molybdenum sulfide MoS$_{2}$, atomically thin sheet; LAK; conduction band minimum below the vacuum level: 4.55 eV
WSSe, atomically thin sheet; revPBE (remark: doubtful); conduction band minimum below the vacuum level: 3.33 eV
tungsten molybdenum telluride WMoTe$_{4}$, atomically thin sheet; DFT (r2SCAN); conduction band minimum below the vacuum level: 3.85 eV
AsI$_{3}$, atomically thin sheet; hybrid DFT (HSE06); conduction band minimum below the vacuum level: 3.95 eV
Pt$_{3}$SSe$_{5}$, atomically thin sheet, on the lattice of Sn3SSe5; DFT (PBEsol) (remark: doubtful); conduction band minimum below the vacuum level: 4.64 eV
ZrTi2SnS8, sheet, +2% biaxial strain in its plane; PW91; conduction band minimum below the vacuum level: 5.89 eV
In$_{6}$SSe$_{4}$Te, 2D form, +3.2% in-plane uniaxial strain perpendicular to the shortest lattice vector, other dimensions fixed; DFT (PBEsol) (remark: doubtful); conduction band minimum below the vacuum level: 4.43 eV
Sn$_{4}$S$_{3}$Se, atomically thin sheet; RPBE (remark: doubtful); conduction band minimum below the vacuum level: 3.13 eV
platinum palladium sulfide PtPdS$_{4}$, atomically thin sheet, -3% biaxial strain in its plane; rev-vdW-DF2; conduction band minimum below the vacuum level: 5.00 eV
GaS, sheet; HSE06@PBE; conduction band minimum below the vacuum level: 3.22 eV
GeSSe, sheet, on the lattice of SnSSe; DFT (PBE) (remark: doubtful); conduction band minimum below the vacuum level: 5.93 eV
ScSbSe$_{2}$Te, atomically thin sheet, +1% biaxial strain in its plane; RPBE (remark: doubtful); conduction band minimum below the vacuum level: 4.93 eV
Hf$_{4}$SeS$_{7}$, atomically thin sheet; rVV10; conduction band minimum below the vacuum level: 5.23 eV
PtSSe, atomically thin sheet, -1% biaxial strain in its plane; PW91 (remark: doubtful); conduction band minimum below the vacuum level: 4.80 eV
tin cadmium selenide SnCdSe$_{2}$, atomically thin sheet; HSE06@PBE (remark: doubtful); conduction band minimum below the vacuum level: 3.79 eV
ZrHfSeS$_{3}$O$_{2}$, atomically thin sheet, +2% biaxial strain in its plane; HSEsol (remark: doubtful); conduction band minimum below the vacuum level: 3.64 eV